{"compound": "interstitial As at the Σ5 (210)[001] symmetric tilt grain boundary in diamond-cubic Si", "system": "charge 0, one solute atom per 0.99 nm²", "method": "PBEsol", "remark": "not checked against measurements", "min E_seg vs. interstitial solute in bulk Si (E_seg < 0: segregation favored) [eV]": -1.46}